Calculated properties

- monocation [Ag(C2H8N2)2]⁺ in water solution, roughly tetrahedral, singlet, ligand bound by 4 amine N; ligand, in any protonation state: ethylenediamine: ωB97M-V/SMD//B3LYP-D4 with no outer waters lowest Wiberg bond order from Ag to the ligand's amine N 0.13, highest Wiberg bond order from Ag to the ligand's amine N 0.15